Computed values

| crystal | case | theory | remark | stable charge across the gap of In0.5Ga0.5As [e] |
|---|---|---|---|---|
| O vacancy in the interfacial region between Al2O3 and the As-terminated In0.5Ga0.5As(001) substrate | 5.2 Å into amorphous Al2O3 from interface 1, the upper As-terminated In0.5Ga0.5As(001) face against Al2O3, site bonded to 3 Al | DFT-HSE06 | one site in one model; shallow levels aren't counted; a lower structure may be missing | 2 |